[HSE06 hybrid DFT] InAlO3 (Pm-3m): calculated band gap = 0.0 eV
[PBEsol+DMFT] MnSrSb2 (P4/nmm, #129), biaxial ε_∥ = +1.5%, (001) plane: largest lasting moment of a d shell in the paramagnet = 4.694 μB, largest instantaneous moment of a d shell = 4.729 μB
[GGA-PBEsol] Cu2PtAg (P2/c, #13): volume = 14 Å³ per atom
[AK13] Ga4AlNP4 (P1, #1), biaxial ε_∥ = -0.8%, (001) plane: hole mass (harmonic mean over directions) = 0.444 m_e